{"compound": "a-InGaZnO (In:Ga:Zn = 1:1:2)", "system": "Zn atom (bonded to 4 O; 4.00 Å from the defect) at an O vacancy holding two H (charge 0; as two H on metals; the missing O was bonded to 2 In and 2 Zn; nearest metals Zn at 1.8 Å, In at 2.2 Å, In at 2.4 Å, Zn at 3.0 Å and Ga at 3.4 Å)", "method": "LAK on r2SCAN geometries", "remark": "such values missed their lab check; a learned potential made the glass", "quadrupole coupling C_Q of ⁶⁷Zn [MHz]": -7.0}
{"compound": "amorphous InGaZnO4", "system": "Zn atom (bonded to 3 O and 1 H; to 4 O without the defect; 2.00 Å from the defect) at an O vacancy holding one H (charge +1; as H on metal; the missing O was bonded to 1 In, 1 Ga and 1 Zn; nearest metals Ga at 1.7 Å, Zn at 2.1 Å, In at 2.3 Å, Zn at 2.8 Å and Zn at 3.0 Å)", "method": "HSE06 on r2SCAN geometries", "remark": "such values missed their lab check; a learned potential made the glass", "quadrupole coupling C_Q of ⁶⁷Zn [MHz]": 42.2}
{"compound": "a-InZnO (In:Zn = 1:3)", "system": "Zn atom (bonded to 5 O; 2.63 Å from the defect) at interstitial H (charge -1; as H on metal; nearest metals Zn at 1.6 Å, Zn at 1.8 Å, In at 2.2 Å, Zn at 2.6 Å and Zn at 3.4 Å)", "method": "r2SCAN meta-GGA", "remark": "such values missed their lab check; a learned potential made the glass; usually not the lowest form at this charge; includes a lasting rearrangement of the glass", "quadrupole coupling C_Q of ⁶⁷Zn [MHz]": 18.8, "field-gradient asymmetry η": 0.42}
{"compound": "a-InZnO (In:Zn = 1:1)", "system": "Zn atom (bonded to 4 O; 2.96 Å from the defect) at interstitial H (charge -1; as H on metal; nearest metals In at 1.8 Å, Zn at 2.3 Å, Zn at 2.7 Å, Zn at 2.9 Å and Zn at 3.0 Å)", "method": "HSE06 on r2SCAN geometries", "remark": "such values missed their lab check; a learned potential made the glass; usually not the lowest form at this charge; includes a lasting rearrangement of the glass", "quadrupole coupling C_Q of ⁶⁷Zn [MHz]": 24.3}